| Compound | System | Method | Remark | Result |
|---|---|---|---|---|
| an extra Ru atom in amorphous MgAl2O4 | mean over cells' lowest sites | DD-PBE0 on r2SCAN geometries | not checked against measurements; a learned potential made the glass | charge-state transition level (4+/3+) referenced to the VBM 1.73 eV; charge-state transition level (3+/2+) referenced to the VBM 3.03 eV; charge-state transition level (2+/1+) referenced to the VBM 3.84 eV; charge-state transition level (1+/0) referenced to the VBM 4.55 eV; acceptor ionization energy (0/1-) 5.83 eV |
| unpassivated (010) face of β-Ga₂O₃ | ordered monolayer of the alcohol C18H38O (R-OH → RO* + H*, R = octadecyl, H* on a surface anion) | r2SCAN+rVV10 on rev-vdW-DF2 geometries | not checked against measurements; the uncoated surface has a lower, rebuilt form; a small difference, which magnifies errors | differential reaction energy per molecule from 2.91 to 4.37 molecules/nm² (negative = favorable) -3.1 eV |
| bare Ir(111) surface | ordered monolayer of the thiol C11H24S (R-SH → RS* + ½ H2, R = undecyl), 4.49 molecules per square nanometre, with 2 in the computational cell | r2SCAN+rVV10 on rev-vdW-DF2 geometries | not checked against measurements | substrate work function before coating 5.64 eV |
| Mg at an Ti site in a-TiB₂ | average over sites | r²SCAN | not checked against measurements; a learned potential made the glass | E_sub with μ_Mg and μ_Ti set to the bulk elements 2.12 eV |